First-principles data

According to rev-vdW-DF2, a parallel bilayer of BN in Ab Ab stacking (under -2% biaxial strain, stacking listed bottom to top, anions in uppercase) (remark: not checked against measurements; sensitive to the choice of valence shells) has an energy relative to Ab Bc stacking of 24.20 meV per unit cell and a vertical separation between the closest atomic planes of neighboring layers of 3.541 Å.